DFT results

crystal; case; theory; result
gaseous RuF2(CO)2⁺; quartet, cation of: dicarbonyldifluororuthenium; ωB97X-D3(BJ); "Ru partial atomic charge (Hirshfeld) 0.84 e; Hirshfeld charge q(F) per atom -0.20 e; Hirshfeld charge on each CO ligand 0.28 e; Hirshfeld ρs(Ru) 2.44; per-atom F Hirshfeld spin population 0.26; Hirshfeld spin population on each CO ligand 0.02"
gaseous RuCp(CO)2; name: dicarbonyl(cyclopentadienyl)ruthenium; ωB97X-D3(BJ); "Ru partial atomic charge (Hirshfeld) 0.25 e; charge on the Cp moiety from Hirshfeld population analysis -0.05 e; Hirshfeld charge on each CO ligand -0.10 e; Hirshfeld ρs(Ru) 0.72; Hirshfeld spin population on the Cp ligand 0.13; Hirshfeld spin population on each CO ligand 0.08"
gaseous RuF(NH2)⁻; quartet, anion of: amidofluororuthenium; ωB97X-D3(BJ); "Ru partial atomic charge (Hirshfeld) -0.12 e; F partial atomic charge (Hirshfeld) -0.47 e; Hirshfeld charge of the amido ligand -0.41 e; Hirshfeld ρs(Ru) 2.75; Hirshfeld ρs(F) 0.11; Hirshfeld-integrated spin density on the amide (NH2) ligand 0.14"
gaseous RuCp2⁺; doublet, cation of: bis(cyclopentadienyl)ruthenium; ωB97X-D3(BJ); "Ru partial atomic charge (Hirshfeld) 0.50 e; Hirshfeld partial charge on each cyclopentadienyl group 0.25 e; Hirshfeld ρs(Ru) 0.92; Hirshfeld spin population on each cyclopentadienyl ligand 0.04"